Na$_{2}$SrSiO$_{4}$ (I$\bar{4}$2m) was studied in AM05 (remark: doubtful: it includes the strain energy of another functional's geometry), where its formation energy equals -2.40 eV per atom.
ordered HgTeSe$_{1.5}$S$_{0.5}$ (Cm) (+0.75% biaxial strain parallel to (001)) was studied in PET-OMat-S+D3(BJ) (machine-learned potential) (remark: without LO-TO splitting), where its highest zone-center phonon frequency equals 280 cm⁻¹.